Calculated properties

Q: What does PBEsol give for Nb2PdSe4 in C2/m (on the lattice of Nb2PdTe4)?
A: The mean distance to the nearest neighbour is 2.579 Å and the mean distance from the Se site to its first shell of neighbours is 2.766 Å.

Q: What does PBEsol give for Hg$_{4}$SnS$_{4}$Te in R3m, rhombohedral (on the lattice of Pb4SnS4Te)?
A: The mean distance to the nearest neighbour is 2.625 Å and the mean distance from the Hg site to its 6 nearest neighbours is 3.114 Å.

Task: estimate the r²SCAN result for post-perovskite ferric oxide in Cmcm, orthorhombic (+2.4% biaxial strain in the (010) plane, other dimensions held).
Answer: mean distance to the nearest neighbour 2.015 Å, shortest distance from O to its first shell of neighbours 2.003 Å and longest distance from O to its first shell of neighbours 2.093 Å

Task: estimate the HSE06 result for Co8P8Te5Se3 in P1 (-3% biaxial strain in the (001) plane, other dimensions held).
Answer: mean distance to the nearest neighbour 2.254 Å, shortest distance from Se to its first shell of neighbours 2.318 Å and longest distance from Se to its first shell of neighbours 2.512 Å

Task: estimate the r²SCAN result for Ti5Cu3Ru2 in P3m1 (on the lattice of Ti5Cu3Al2).
Answer: mean distance to the nearest neighbour 2.649 Å and mean distance from the Ru site to its 12 nearest neighbours 2.729 Å

Q: What does r²SCAN give for Ti8Si2C3N in Cm (+1.5% shear strain between [001] and [010])?
A: The mean distance to the nearest neighbour is 2.169 Å, the shortest distance from N to its first shell of neighbours is 2.073 Å and the longest distance from N to its first shell of neighbours is 2.216 Å.

Q: What does r²SCAN give for Zr$_{3}$W$_{2}$ in I4/mmm, tetragonal (on the lattice of Ta3W2)?
A: The mean distance to the nearest neighbour is 2.756 Å and the mean distance from the Zr site to its first shell of neighbours is 2.966 Å.

Task: estimate the r²SCAN result for V$_{2}$Si in I4/mcm, tetragonal (on the lattice of Ta2Si).
Answer: mean distance to the nearest neighbour 2.594 Å and mean distance from the V site to its 15 nearest neighbours 3.018 Å

Q: What does PBEsol give for MnFe$_{2}$Pt$_{2}$Ni$_{5}$ in P4/mmm, tetragonal (+1% uniaxial strain along [100], other dimensions held)?
A: The mean distance to the nearest neighbour is 2.511 Å, the shortest distance from Fe to its first shell of neighbours is 2.478 Å and the longest distance from Fe to its first shell of neighbours is 2.625 Å.

Q: What does rev-vdW-DF2 give for PAt3 in R-3 (+1.5% biaxial strain in the (0001) plane, other dimensions held)?
A: The mean distance to the nearest neighbour is 2.744 Å, the shortest distance from P to its first shell of neighbours is 2.744 Å and the longest distance from P to its first shell of neighbours is 3.138 Å.

Q: What does PBEsol give for Pu$_{2}$Co in P$\bar{6}$2m, hexagonal (+3.6% biaxial strain in the (0001) plane, other dimensions held) (remark: doubtful)?
A: The mean distance to the nearest neighbour is 2.769 Å, the shortest distance from Pu to its first shell of neighbours is 2.669 Å and the longest distance from Pu to its first shell of neighbours is 3.775 Å.

Task: estimate the HSE06 result for Ba2AgSbO6 in I4/m (+2.4% uniaxial strain along [001], other dimensions held).
Answer: mean distance to the nearest neighbour 2.150 Å, shortest distance from Ag to its first shell of neighbours 2.008 Å and longest distance from Ag to its first shell of neighbours 2.008 Å

Task: estimate the PBEsol result for Cs$_{3}$NbO$_{2}$S$_{2}$ in Imm2, orthorhombic (on the lattice of Cs3VO2S2).
Answer: mean distance to the nearest neighbour 2.408 Å and mean distance from the Nb site to its 2 nearest neighbours 1.786 Å

Q: What does r2SCAN+D3(BJ) give for C$_{4}$HN$_{5}$ in P2$_{1}$/c, monoclinic (+1.5% uniaxial strain along [100], other dimensions held)?
A: The mean distance to the nearest neighbour is 1.196 Å, the shortest distance from H to its first shell of neighbours is 1.022 Å and the longest distance from H to its first shell of neighbours is 1.022 Å.

Task: estimate the r²SCAN result for Sc$_{2}$ZrPd in P4/mmm, tetragonal (+1% biaxial strain in the (001) plane, other dimensions held).
Answer: mean distance to the nearest neighbour 2.950 Å, shortest distance from Zr to its first shell of neighbours 3.217 Å and longest distance from Zr to its first shell of neighbours 3.354 Å

Task: estimate the r²SCAN result for Pd$_{3}$Au$_{2}$Ga$_{2}$ in C2/m, monoclinic (-3% uniaxial strain along [001], other dimensions held).
Answer: mean distance to the nearest neighbour 2.591 Å, shortest distance from Pd to its first shell of neighbours 2.494 Å and longest distance from Pd to its first shell of neighbours 2.945 Å

Task: estimate the PBEsol result for Sc$_{2}$Ir$_{11}$AuIn$_{2}$ in I4/mmm, tetragonal (on the lattice of Sc2Pt11AuIn2).
Answer: mean distance to the nearest neighbour 2.797 Å and mean distance from the Ir site to its 12 nearest neighbours 2.816 Å

Task: estimate the r²SCAN result for Pb4Ge7C5 in Pm (on the lattice of Sn4Ge7C5).
Answer: mean distance to the nearest neighbour 2.067 Å and mean distance from the Pb site to its first shell of neighbours 2.981 Å

Task: estimate the PBEsol result for Cs$_{2}$LiCrBr$_{6}$ in P$\bar{3}$m1, trigonal (spins up-up-down).
Answer: mean distance to the nearest neighbour 2.761 Å

Task: estimate the PBEsol result for alpha-lithium iodate (+2% uniaxial strain along [0001], other dimensions held).
Answer: mean distance to the nearest neighbour 1.881 Å, shortest distance from I to its first shell of neighbours 1.832 Å and longest distance from I to its first shell of neighbours 1.832 Å

Q: What does HSE06 give for Al4SnSiTe2 in I-4 (+2% biaxial strain in the (001) plane, other dimensions held)?
A: The mean distance to the nearest neighbour is 2.575 Å, the shortest distance from Al to its first shell of neighbours is 2.472 Å and the longest distance from Al to its first shell of neighbours is 2.810 Å.

Q: What does r²SCAN give for Ni$_{3}$PdPt$_{4}$Pb$_{4}$ in I4mm, tetragonal (+3% biaxial strain in the (100) plane, other dimensions held)?
A: The mean distance to the nearest neighbour is 2.724 Å, the shortest distance from Pb to its first shell of neighbours is 2.812 Å and the longest distance from Pb to its first shell of neighbours is 3.092 Å.

Task: estimate the r²SCAN result for PbHg$_{2}$Se$_{2}$Te in Immm, orthorhombic (on the lattice of PbCd2Se2Te).
Answer: mean distance to the nearest neighbour 2.890 Å and mean distance from the Hg site to its 6 nearest neighbours 2.984 Å

Q: What does r²SCAN give for Cs$_{2}$TaCl$_{6}$ in P$\bar{3}$m1, trigonal (on the lattice of Cs2TaBr6)?
A: The mean distance to the nearest neighbour is 2.715 Å and the mean distance from the Cl site to its first shell of neighbours is 2.422 Å.

Q: What does rev-vdW-DF2 give for HfSn$_{2}$S$_{2}$Te$_{2}$Se$_{2}$ in C2/m, monoclinic (on the lattice of TiSn2S2Te2Se2)?
A: The mean distance to the nearest neighbour is 2.672 Å and the mean distance from the Hf site to its 6 nearest neighbours is 2.729 Å.

Q: What does r²SCAN give for Pt$_{2}$SbN$_{3}$ in P2$_{1}$, monoclinic (on the lattice of Pt2AsN3)?
A: The mean distance to the nearest neighbour is 1.761 Å and the mean distance from the Sb site to its first shell of neighbours is 2.020 Å.

Q: What does r²SCAN give for Hg$_{6}$S$_{5}$Se in C222, orthorhombic (on the lattice of Cd6S5Se)?
A: The mean distance to the nearest neighbour is 2.551 Å and the mean distance from the Hg site to its 4 nearest neighbours is 2.564 Å.

Q: What does PBEsol give for MoCoPt$_{2}$ in Pmm2, orthorhombic (spins 90° spiral)?
A: The mean distance to the nearest neighbour is 2.664 Å.

Task: estimate the PBEsol result for CaAg$_{2}$AlSe$_{4}$ in I222, orthorhombic (on the lattice of BaAg2AlSe4).
Answer: mean distance to the nearest neighbour 2.563 Å and mean distance from the Ca site to its 8 nearest neighbours 3.303 Å

Q: What does r²SCAN give for ScNi2Cd in Fm-3m (on the lattice of ScPd2Cd)?
A: The mean distance to the nearest neighbour is 2.824 Å and the mean distance from the Ni site to its 8 nearest neighbours is 2.824 Å.

Q: What does HSE06 give for SrTa$_{2}$As$_{2}$O$_{11}$ in Cm, monoclinic (on the lattice of SrTa2V2O11)?
A: The mean distance to the nearest neighbour is 1.802 Å and the mean distance from the As site to its 4 nearest neighbours is 1.694 Å.

Q: What does r²SCAN give for Lu$_{6}$In$_{2}$O in Fm$\bar{3}$m, cubic (+2% biaxial strain in the (001) plane, other dimensions held)?
A: The mean distance to the nearest neighbour is 2.592 Å, the shortest distance from In to its first shell of neighbours is 3.361 Å and the longest distance from In to its first shell of neighbours is 3.394 Å.